Simulation summary

Task: estimate the rVV10 result for Sc2GeTe4 in #166.
Answer: lowest optical phonon at the zone centre (negative if imaginary) 14.68 cm⁻¹

Q: What does r²SCAN give for Hg2Cd3S4Se in R3m?
A: The lowest optical phonon at the zone centre (negative if imaginary) is 19.21 cm⁻¹.

Task: estimate the vdW-DF3-opt1 result for La2CdO2 in #139.
Answer: lowest optical phonon at the zone centre (negative if imaginary) 68.47 cm⁻¹

Task: estimate the HSE06 result for scandium digermanide (ScGe2) in #63 (+3.6% uniaxial strain along [001]).
Answer: lowest optical phonon at the zone centre (negative if imaginary) 82.09 cm⁻¹

Task: estimate the r²SCAN result for NaVCl3 in #194 (remark: not the ground state).
Answer: lowest optical phonon at the zone centre (negative if imaginary) -90.56 cm⁻¹

Task: estimate the HSE06 result for Sr3Li2Mg2P4 in #164.
Answer: lowest optical phonon at the zone centre (negative if imaginary) 71.58 cm⁻¹

Task: estimate the HSE06 result for Sc2PdSi2 in P4/mbm.
Answer: lowest optical phonon at the zone centre (negative if imaginary) 96.21 cm⁻¹

Task: estimate the PET-MAD-S 1.6+D3(BJ) (machine-learned potential) result for Ba4AsSe2Cl in P2/m.
Answer: lowest optical phonon at the zone centre (negative if imaginary) 50.84 cm⁻¹

Task: estimate the GGA-PBEsol result for K2UO4 in I4/mmm.
Answer: lowest optical phonon at the zone centre (negative if imaginary) 92.00 cm⁻¹, mean electronic relative permittivity 3.847, long-wavelength refractive index (mean over directions) 1.961 and birefringence (extraordinary less ordinary index) -0.277

Task: estimate the GGA-PBEsol result for SrAuAs in P63/mmc.
Answer: lowest optical phonon at the zone centre (negative if imaginary) 53.14 cm⁻¹

Q: What does r²SCAN give for Pb3SnS4 in #123?
A: The lowest optical phonon at the zone centre (negative if imaginary) is -104.8 cm⁻¹.

Q: What does HSE06 give for Zr2N2Se in #194 (+0.5% biaxial strain in the (0001) plane)?
A: The lowest optical phonon at the zone centre (negative if imaginary) is 72.33 cm⁻¹.

Q: What does PET-MAD-S 1.6 (machine-learned potential) give for Zn2Cu in #129 (on the lattice of Ag2Cu)?
A: The lowest optical phonon at the zone centre (negative if imaginary) is 12.63 cm⁻¹.

Task: estimate the MACE-MPA-0 (machine-learned potential) result for HfNb3 in #225.
Answer: lowest optical phonon at the zone centre (negative if imaginary) 76.88 cm⁻¹

Task: estimate the GGA-PBEsol result for cubic indium nitride (-4.5% biaxial strain in the (110) plane, other dimensions held).
Answer: lowest optical phonon at the zone centre (negative if imaginary) 512.1 cm⁻¹

Task: estimate the r²SCAN result for CuPdSn8 in #21.
Answer: lowest optical phonon at the zone centre (negative if imaginary) 38.56 cm⁻¹